First-principles data

Crystal & Space group & System & Method & Remark & Result & experiment \\
\hline
Ti$_{24}$TaN$_{26}$ & P3m1, no. 156 & - & DFT (r2SCAN) & - & shear modulus μ 198 GPa; E 485 GPa & - \\
Hf2Zr3Nb3N8 & Im-3m & - & DFT (r2SCAN) & the magnetic order is undecided & total magnetic moment per atom 0.00 μB per atom & - \\
YbIr$_{3}$Ge$_{2}$ & Imma, no. 74 & - & DFT (r2SCAN) & - & ΔH$_{f}$ -0.61 eV atom⁻¹ & - \\
MnFeSnSb$_{2}$(PO$_{4}$)$_{6}$ & R3, no. 146 & - & r2SCAN+U & the magnetic order is undecided & largest local moment 4.32 μB; J$_{s}$ 0.23 T; energy advantage of parallel spin alignment over the best alternative arrangement -1 meV per magnetic atom & - \\
BeThN$_{2}$ & Pnma, no. 62 & - & r2SCANh & - & calculated smallest direct gap 2.75 eV; mass per unit volume 8.75 g/cc; energy relative to competing phases 59 meV/atom & BeThN2 (hexagonal): density = 9.464 g/cm³ (X-ray density) \\
RbGa4O(OH)3F8 & P1 & - & hybrid DFT (HSE06) & - & calculated smallest direct gap 4.93 eV; calculated E$_{g}$ (with SOC) 4.83 eV & - \\
Nb$_{5}$Ge$_{4}$ & P1, no. 1 & point defect He$_{\mathrm{i}}$ & DFT (r2SCAN) & - & E$_{bind}$ (single He interstitial) -1.18 eV; volume occupied by a single inserted He atom 3.4 Å3; total magnetic moment of the cell with one extra He atom relative to the pristine cell 0.00 μB & - \\
IrPS & P213 & - & the study of doping limits (r2SCAN, against HSE06's band edges) & - & p-type dopability limit above the valence band edge 0.28 eV; depth of the n-type pinning level below the bottom of the conduction band -0.10 eV & - \\